crystal	space group	functional	average distance from Gd to its 10 nearest neighbors [Å]
GdY3C8	Immm, #71	PBEsol	2.614